Simulation summary

At the rev-vdW-DF2 level, Sn2ZrSe5Te (space group P3m1, No. 156) shows a mean atomic volume of 26.9 Å3/atom.

According to HSE06, BaSrLi2S2F2 (space group P4mm, No. 99) has a mean atomic volume of 18.7 Å3/atom.